DFT results

- Mn2Al3 (space group I4/mmm): DFT-r2SCAN unscreened intraband plasma energy 3.95 eV, smallest eigenvalue of the unscreened plasma frequency tensor 2.55 eV, lowest-energy plasmon 17.29 eV, localised surface plasmon Q factor (−ε_1/ε_2) for 633 nm light 0.13, opaque-surface solar absorptance α_sol 38 %, light transmittance τ_v of a 10 nm layer 18 %
- Zr7In3N2 (space group Cmmm): DFT-r2SCAN unscreened intraband plasma energy 2.02 eV, smallest eigenvalue of the unscreened plasma frequency tensor 1.74 eV, opaque-surface solar absorptance α_sol 46 %, light transmittance τ_v of a 10 nm layer 20 %, average interband ε₂ between 800 and 2500 nm 33
- Th2OsPt3Si4 (space group P-4m2): DFT-r2SCAN unscreened intraband plasma energy 3.48 eV, smallest eigenvalue of the unscreened plasma frequency tensor 2.34 eV, lowest-energy plasmon 17.85 eV, opaque-surface solar absorptance α_sol 51 %, light transmittance τ_v of a 10 nm layer 21 %, width of the hyperbolic frequency range 0.00 eV
- TiRh5Si (space group P4/mmm): DFT-r2SCAN unscreened intraband plasma energy 4.87 eV, smallest eigenvalue of the unscreened plasma frequency tensor 4.59 eV, lowest-energy plasmon 22.19 eV, opaque-surface solar absorptance α_sol 37 %, light transmittance τ_v of a 10 nm layer 14 %, width of the hyperbolic frequency range 0.00 eV
- TaSeS (space group R3m): r2SCAN+rVV10 unscreened intraband plasma energy 2.24 eV, smallest eigenvalue of the unscreened plasma frequency tensor 0.47 eV, lowest-energy plasmon 0.80 eV, interband threshold energy E_ib 1.34 eV, optical transparency window width ΔE above the plasmon 0.54 eV, opaque-surface solar absorptance α_sol 70 %
- CrTiN (space group P4/nmm): DFT-r2SCAN unscreened intraband plasma energy 4.23 eV, smallest eigenvalue of the unscreened plasma frequency tensor 0.78 eV, lowest-energy plasmon 12.28 eV, opaque-surface solar absorptance α_sol 45 %, light transmittance τ_v of a 10 nm layer 21 %, width of the hyperbolic frequency range 0.31 eV
- Ga6Al (space group P4/mmm): DFT-r2SCAN unscreened intraband plasma energy 9.31 eV, smallest eigenvalue of the unscreened plasma frequency tensor 8.68 eV, lowest-energy plasmon 13.95 eV, localised surface plasmon Q factor (−ε_1/ε_2) for 633 nm light 1.9, opaque-surface solar absorptance α_sol 12 %, light transmittance τ_v of a 10 nm layer 7 %
- Sr2Pt4Si3Sb (space group P-4m2): DFT-r2SCAN unscreened intraband plasma energy 4.67 eV, smallest eigenvalue of the unscreened plasma frequency tensor 2.32 eV, lowest-energy plasmon 15.50 eV, localised surface plasmon Q factor (−ε_1/ε_2) for 633 nm light 0.59, opaque-surface solar absorptance α_sol 37 %, light transmittance τ_v of a 10 nm layer 32 %
- MgAg3Al3 (space group R-3): DFT-r2SCAN unscreened intraband plasma energy 5.51 eV, smallest eigenvalue of the unscreened plasma frequency tensor 5.30 eV, lowest-energy plasmon 11.48 eV, opaque-surface solar absorptance α_sol 39 %, light transmittance τ_v of a 10 nm layer 22 %, width of the hyperbolic frequency range 0.00 eV
- SrPtSi3 (space group I4mm): DFT-r2SCAN unscreened intraband plasma energy 4.78 eV, smallest eigenvalue of the unscreened plasma frequency tensor 4.09 eV, lowest-energy plasmon 16.12 eV, localised surface plasmon Q factor (−ε_1/ε_2) for 633 nm light 0.23, opaque-surface solar absorptance α_sol 42 %, light transmittance τ_v of a 10 nm layer 37 %
- MgCu2As2 (space group I4/mmm): DFT-r2SCAN unscreened intraband plasma energy 5.53 eV, smallest eigenvalue of the unscreened plasma frequency tensor 4.69 eV, lowest-energy plasmon 16.33 eV, localised surface plasmon Q factor (−ε_1/ε_2) for 633 nm light 0.73, opaque-surface solar absorptance α_sol 40 %, light transmittance τ_v of a 10 nm layer 43 %
- Zr2Pd2Cu (space group P4/mbm): DFT-r2SCAN unscreened intraband plasma energy 3.86 eV, smallest eigenvalue of the unscreened plasma frequency tensor 3.61 eV, lowest-energy plasmon 12.55 eV, opaque-surface solar absorptance α_sol 43 %, light transmittance τ_v of a 10 nm layer 25 %, width of the hyperbolic frequency range 0.00 eV
- Au2GaAl3 (space group P-4m2): DFT-r2SCAN unscreened intraband plasma energy 7.65 eV, smallest eigenvalue of the unscreened plasma frequency tensor 7.42 eV, lowest-energy plasmon 15.26 eV, localised surface plasmon Q factor (−ε_1/ε_2) for 633 nm light 0.95, opaque-surface solar absorptance α_sol 30 %, light transmittance τ_v of a 10 nm layer 56 %
- MnRh5Ir2 (space group I4/mmm): DFT-r2SCAN unscreened intraband plasma energy 5.62 eV, smallest eigenvalue of the unscreened plasma frequency tensor 4.65 eV, lowest-energy plasmon 8.93 eV, localised surface plasmon Q factor (−ε_1/ε_2) for 633 nm light 0.64, opaque-surface solar absorptance α_sol 22 %, light transmittance τ_v of a 10 nm layer 10 %
- Sc6Ru7Al16 (space group Fm-3m): DFT-r2SCAN unscreened intraband plasma energy 2.56 eV, lowest-energy plasmon 18.53 eV, localised surface plasmon Q factor (−ε_1/ε_2) for 633 nm light 0.26, opaque-surface solar absorptance α_sol 41 %, light transmittance τ_v of a 10 nm layer 33 %, average interband ε₂ between 800 and 2500 nm 46
- La2Co2Sn2C (space group C2/m): DFT-r2SCAN unscreened intraband plasma energy 3.21 eV, smallest eigenvalue of the unscreened plasma frequency tensor 2.56 eV, lowest-energy plasmon 13.70 eV, opaque-surface solar absorptance α_sol 51 %, light transmittance τ_v of a 10 nm layer 29 %, width of the hyperbolic frequency range 0.00 eV
- HfAg9 (space group C2/m): DFT-r2SCAN unscreened intraband plasma energy 4.52 eV, smallest eigenvalue of the unscreened plasma frequency tensor 3.95 eV, lowest-energy plasmon 8.91 eV, localised surface plasmon Q factor (−ε_1/ε_2) for 633 nm light 0.43, opaque-surface solar absorptance α_sol 34 %, light transmittance τ_v of a 10 nm layer 23 %
- Y4PtTe2S (space group P2/m): r2SCAN+rVV10 unscreened intraband plasma energy 2.48 eV, smallest eigenvalue of the unscreened plasma frequency tensor 2.08 eV, lowest-energy plasmon 15.28 eV, opaque-surface solar absorptance α_sol 61 %, light transmittance τ_v of a 10 nm layer 58 %, width of the hyperbolic frequency range 0.00 eV
- CaPd5Si (space group P4/mmm): DFT-r2SCAN unscreened intraband plasma energy 4.09 eV, smallest eigenvalue of the unscreened plasma frequency tensor 4.00 eV, lowest-energy plasmon 8.55 eV, interband threshold energy E_ib 0.31 eV, opaque-surface solar absorptance α_sol 46 %, light transmittance τ_v of a 10 nm layer 24 %
- CuAl5 (space group P4/mmm): DFT-r2SCAN unscreened intraband plasma energy 9.88 eV, smallest eigenvalue of the unscreened plasma frequency tensor 8.89 eV, lowest-energy plasmon 16.26 eV, localised surface plasmon Q factor (−ε_1/ε_2) for 633 nm light 0.79, opaque-surface solar absorptance α_sol 13 %, light transmittance τ_v of a 10 nm layer 8 %
- Ba2Pd2Bi (space group Immm): r2SCAN+rVV10 unscreened intraband plasma energy 3.26 eV, smallest eigenvalue of the unscreened plasma frequency tensor 1.51 eV, lowest-energy plasmon 9.31 eV, opaque-surface solar absorptance α_sol 55 %, light transmittance τ_v of a 10 nm layer 37 %, width of the hyperbolic frequency range 0.68 eV
- SmPd2Ge2 (space group I4/mmm): DFT-r2SCAN unscreened intraband plasma energy 5.47 eV, smallest eigenvalue of the unscreened plasma frequency tensor 4.66 eV, lowest-energy plasmon 14.81 eV, localised surface plasmon Q factor (−ε_1/ε_2) for 633 nm light 0.40, opaque-surface solar absorptance α_sol 42 %, light transmittance τ_v of a 10 nm layer 46 %
- Mg2Bi (space group I4/mmm): DFT-r2SCAN unscreened intraband plasma energy 3.30 eV, smallest eigenvalue of the unscreened plasma frequency tensor 2.87 eV, lowest-energy plasmon 12.77 eV, opaque-surface solar absorptance α_sol 45 %, light transmittance τ_v of a 10 nm layer 17 %, width of the hyperbolic frequency range 0.00 eV
- Sc2MgIr (space group P4/mmm): DFT-r2SCAN unscreened intraband plasma energy 3.88 eV, smallest eigenvalue of the unscreened plasma frequency tensor 2.78 eV, lowest-energy plasmon 11.80 eV, localised surface plasmon Q factor (−ε_1/ε_2) for 633 nm light 0.16, opaque-surface solar absorptance α_sol 44 %, light transmittance τ_v of a 10 nm layer 33 %